Computed values

Formula, Symmetry, Functional, Result
KCuSi4O9, C2/m, "a learned potential, on a structure that the potential relaxed and DFT didn't", "volume after relaxation with a machine-learning interatomic potential instead of DFT 15.32 Å³ per atom; formation energy from a machine-learning potential on its own relaxed structure without DFT relaxation -2.796 eV per atom; energy relative to competing phases from a machine-learning potential, on a geometry optimized with the potential but not with DFT 46 meV per atom"
AlBO₄Zn, "Pnma, #62", HSE06, theoretical VBM–CBM gap 6.30 eV